Simulation summary

[r²SCANh] tetragonal KLaTi₂O₆ (P4/mmm, #123): theoretical energy band gap = 3.05 eV
[PBEsol] tetragonal Sn₂HfTiO₆ (I4mm, #107), at 12 GPa: average volume per atom = 12.2 A^3/atom